Computed values

V5Ru in Cmmm by DFT-PBEsol → Debye temperature Θ_D from the average sound velocity 445.6 K
HfZrTa2N4 in Pmm2 by DFT-PBEsol → Debye temperature Θ_D from the average sound velocity 548.2 K
LiInS2 in P-4m2 by DFT (LDA) → Debye temperature Θ_D from the average sound velocity 268.9 K
CaCuAl in P-6m2 by PET-OMat-S (machine-learned potential) (remark: doubtful: it relaxed to a cell whose proportions differ from the given one's by over 8%) → Debye temperature Θ_D from the average sound velocity 313.8 K
Nb3Mo2WB6 in C2 by DFT-PBEsol → Debye temperature Θ_D from the average sound velocity 700.7 K
HfZrO4 in P21/m by DFT-r2SCAN → Debye temperature Θ_D from the average sound velocity 466.9 K
Ba2Ca4HfO8 in I4/mmm by MACE-MPA-0 (machine-learned potential) → Debye temperature Θ_D from the average sound velocity 394.0 K
AlInGa2Sb3As in Cm by MACE-MPA-0 (machine-learned potential) → Debye temperature Θ_D from the average sound velocity 232.6 K
In2SbTe in P4/mmm by HISS → Debye temperature Θ_D from the average sound velocity 221.9 K
KGaSe2 in I4/mcm by DFT-PBEsol → Debye temperature Θ_D from the average sound velocity 215.7 K
Cs2SeCl4Br2 in I4/mmm by DFT-HSE06 → Debye temperature Θ_D from the average sound velocity 123.3 K
Ca2Li2HfSe5 in C2/m by MACE-MPA-0+D3(BJ) (machine-learned potential) → Debye temperature Θ_D from the average sound velocity 283.2 K